DFT results

Task: estimate the r2SCAN+U result for TiVO4 (C2/m).
Answer: occupation n_3d per Ti atom 1.9, DOS-weighted average of E − E_VBM over occupied Ti 3d states -4.93 eV, occupation n_3d per V atom 2.9, DOS-weighted average of E − E_VBM over occupied V 3d states -3.83 eV, occupation n_2p per O atom 4.9 and DOS-weighted average of E − E_VBM over occupied O 2p states -4.15 eV

Task: estimate the r2SCAN meta-GGA result for CaMg2AgAu4 (R-3m).
Answer: occupation n_4d per Ag atom 9.9, Ag 4d-band center vs. EF (occupied states) -4.79 eV, occupation n_5d per Au atom 9.8 and Au 5d-band center vs. EF (occupied states) -4.67 eV